Compound  System  Method  Result
gas-phase oxidative addition Ru(PhEt) + CH3OH → RuH(CH3O)(PhEt)  PhEt: ethylbenzene  ωB97X-D3(BJ)  O-H distance (reacting bond in the second reactant) 0.96 Å; O-H Mayer bond order (reacting bond in the second reactant) 0.98; Hirshfeld charge on the O in the second reactant -0.26 e
gaseous OH⁺  triplet, cation of: hydroxyl radical  ωB97X-D3(BJ)  O-H distance 1.038 Å
gas-phase oxidative addition CoCp(CO) + CH3OH → CoH(CH3O)Cp(CO)  -  ωB97X-D3(BJ)  O-H distance (broken bond, in the product) 2.38 Å; O-H Mayer bond order (broken bond, in the product) 0.00; Co-O distance (new bond in the product) 1.86 Å; Co-O Mayer bond order (new bond in the product) 0.85; Co-H distance (new bond in the product) 1.44 Å; Co-H Mayer bond order (new bond in the product) 0.83
transition state of the gas-phase oxidative addition Ru(C2H5)Cp(CO) + H2O → RuH(C2H5)Cp(OH)(CO)  S = 0 pathway  ωB97X-D3(BJ)  O-H distance (breaking bond) 1.53 Å; O-H Mayer bond order (breaking bond) 0.21; Ru-O distance (forming bond) 2.11 Å; Ru-O Mayer bond order (forming bond) 0.62; Ru-H distance (forming bond) 1.58 Å; Ru-H Mayer bond order (forming bond) 0.66